Q: What does PBEsol give for cubic Mg<sub>3</sub>CuO<sub>4</sub> (space group Pm-3m) (in the Mg<sub>3</sub>CdO<sub>4</sub> lattice)?
A: The bulk modulus B<sub>0</sub> is 90 GPa.

Q: What does revTPSS give for rock-salt YAs?
A: The bulk modulus B<sub>0</sub> is 79 GPa.